Simulation summary

Q: What does HSE06 give for rhombohedral FeCr₃Mo₂ [No. 166] (uniaxial [11-20] strain of +1.5%)?
A: The min. optical phonon freq. at Γ (imag. as negative) is 93.22 1/cm.

Q: What does PET-OMat-S (machine-learned potential) give for MgHg3TeSe3 [Cm]?
A: The min. optical phonon freq. at Γ (imag. as negative) is 21.42 1/cm.